Calculated properties

Compound, Space group, Case, Method, H–W bond length at the defect [Å]
ordered Hf0.5Zr0.5O2, Pc, "(H_i–W_Hf) defect complex, orthorhombic (polar), alternately stacked (001) planes of Hf and Zr, defect charge 0, C1 point symmetry", RPBE at r2SCAN's lattice, 1.677